DFT results

With r2SCAN meta-GGA, we obtain for YSc2Cu4Si4 (space group Immm, no. 71) a states at the Fermi level of 0.21 per eV per atom.